compound  space group  case  method  remark  calculated bandgap energy [eV]
Ag8ZrTe6  No. 148  -  DFT-HSE06  -  0.48
Al31Si16SbTe16  No. 3  -  DD-r2SCANH with spin-orbit coupling  -  0.88
SrPrCuSe3  Pnma  -  DFT-HSE06  4f levels left out  1.82
CuSbP2Te6  No. 148  -  DD-r2SCANH with spin-orbit coupling  -  0.83
Ba2GeTe2Se2  No. 11  -  DFT-HSE06  -  1.55
Zr4CoCu  No. 124  -  DFT-r2SCAN  -  0.00
calcium scandate (CaSc2O4)  No. 63  -  HSEsol  -  4.43
ZnNi4O5  No. 12  -  DFT-r2SCAN  -  2.28
strontium selenite (SrSeO3)  No. 11  -  DFT-HSE06  -  4.96
LiAgO  No. 139  -  DFT-HSE06  -  2.39
Ga5As3Te3  No. 25  start: HSE06  GW (G0W0 from HSE06)  -  0.66
K4HfTe4  No. 137  -  DFT-HSE06  -  3.19